DFT results

monoclinic HfO2 (P21/c), Na on Hf's site, net spin 1 μB at charge 0 and 0 μB at charge -1, in a metastable form at charge 0 / HSE06 hybrid DFT (remark: from an extrapolated curve; such values missed their lab check) / relaxation energy (charge 0, from the geometry of charge -1): 1.25 eV / Huang Rhys factor (charge 0, from the geometry of charge -1): 37